* AuIrTa [Imm2], 197Au Mössbauer spectrum: r²SCAN Au quadrupole splitting -1.08 mm/s, electric field gradient Vzz at Au -10.1 ×10²¹ V/m², electric field gradient asymmetry η at the gold nucleus 0.01
* Sn₄Pt₃IrBa₂ [P4̄m2], 193Ir Mössbauer spectrum: r²SCAN Ir quadrupole splitting 0.30 mm/s, electric field gradient Vzz at Ir 1.93 ×10²¹ V/m², electric field gradient asymmetry η at the iridium nucleus 0.00